Task: estimate the PBEsol result for ordered Mg0.5Hg0.5Te0.75Se0.25 in Fmm2.
Answer: bulk modulus 41 GPa

Q: What does r²SCAN give for ordered Hf0.5Ti0.5SiO4 in I-4m2?
A: The bulk modulus is 240 GPa.

Q: What does PET-MAD-S 1.6 (machine-learned potential) give for HfTi2Ru3Al6 in Imm2?
A: The bulk modulus is 163 GPa.

Q: What does GAM give for ScCuSe2 in P-42_1m?
A: The bulk modulus is 53 GPa.

Q: What does HSE06 give for GaGe2Sb in I-42d?
A: The bulk modulus is 58 GPa.

Task: estimate the r²SCAN result for ZrAuLi in I4mm.
Answer: bulk modulus 95 GPa

Measurements on GaSb (zincblende, F-43m) find a bulk modulus of 57 GPa.
Q: What does PBEsol give for rocksalt gallium antimonide?
A: The bulk modulus is 65 GPa.

Task: estimate the SevenNet-l3i5 (machine-learned potential) result for Sr4ZnCuO6 in C2/m.
Answer: bulk modulus 89 GPa

Task: estimate the MACE-MPA-0 (machine-learned potential) result for CsRb2NbSe3Te in Cm.
Answer: bulk modulus 14 GPa

Task: estimate the PET-MAD-S 1.6 (machine-learned potential) result for BaSrZn2 in P4/mmm.
Answer: bulk modulus 26 GPa

Q: What does PBEsol give for Mg4Zn2S4TeSe in Cm?
A: The bulk modulus is 57 GPa.

Task: estimate the PBEsol result for WV2N in C2/m.
Answer: bulk modulus 281 GPa

Q: What does vdW-DF2 give for AgSbO2 in C2/c (remark: doubtful: the cell is unstable against strain in DFT)?
A: The bulk modulus is 27 GPa.

Q: What does HSE06 give for SrHfSb in I4/mmm?
A: The bulk modulus is 45 GPa.

Q: What does HSE06 give for Rh3PtGa2 in P2/m?
A: The bulk modulus is 231 GPa.

Q: What does HSE06 give for Y2Au2Al in Cmmm?
A: The bulk modulus is 80 GPa.

Q: What does SevenNet-l3i5 (machine-learned potential) give for YNaOS in R-3m?
A: The bulk modulus is 55 GPa.

Task: estimate the MACE-MPA-0 (machine-learned potential) result for K2BeO2 in I4/mmm.
Answer: bulk modulus 31 GPa

Task: estimate the PET-OMAD-S (machine-learned potential) result for Ti3Mo2Ge3C8 in P3m1.
Answer: bulk modulus 177 GPa

Q: What does HSEsol give for MgNb2B6 in P6/mmm?
A: The bulk modulus is 268 GPa.

Q: What does PBEsol give for ordered Hf0.75Zr0.25 in Cmmm?
A: The bulk modulus is 105 GPa.

Q: What does MACE-MPA-0 (machine-learned potential) give for Sr2MgBN3 in P4/mmm?
A: The bulk modulus is 82 GPa.

Q: What does PBEsol give for ZrSbSe in Immm?
A: The bulk modulus is 88 GPa.

Task: estimate the PET-OMat-S (machine-learned potential) result for V4FeNi in P4/mmm.
Answer: bulk modulus 187 GPa

In the lab, SrO (Fm-3m) shows a bulk modulus of 86.16 GPa (rock salt, single crystal, 298 K, isothermal, ultrasonic pulse).
Task: estimate the PET-OMAD-S (machine-learned potential) result for rocksalt strontium oxide in Fm-3m.
Answer: bulk modulus 88 GPa

Task: estimate the PET-MAD-S 1.6 (machine-learned potential) result for Ga2InNSb2 in Imm2.
Answer: bulk modulus 64 GPa

Task: estimate the PBEsol result for Al4N3P in Cm.
Answer: bulk modulus 150 GPa

Q: What does HSE06 give for Y2Ir2In in Immm?
A: The bulk modulus is 125 GPa.

Q: What does MACE-MPA-0 (machine-learned potential) give for LuTiGa in P4/nmm (remark: doubtful: it relaxed to a cell whose proportions differ from the given one's by over 8%)?
A: The bulk modulus is 83 GPa.

Task: estimate the PET-OMAD-S (machine-learned potential) result for Mo4N3 in Cmmm.
Answer: bulk modulus 335 GPa

Q: What does PBEsol give for AgInSTe in I2_12_12_1?
A: The bulk modulus is 50 GPa.

Task: estimate the PBEsol result for SrCd3C4N8 in R-3m.
Answer: bulk modulus 87 GPa